DFT results

LDA gives BiSbSeTe₂ in R3m a calculated electronic gap between occupied and empty levels of 0.135 eV.
PBEsol gives the v_Si⁰ defect in Zr₃HfSi₄S₄ in I4mm (24-atom supercell) a calculated electronic gap between occupied and empty levels of 0.000 eV.